Compound & Space group & Theory & DOS near EF (about ±0.4 eV) [states/eV per atom] \\
\hline
ordered Zr2Ge0.5Si0.5 & P4/mcc & LDA & 0.609 \\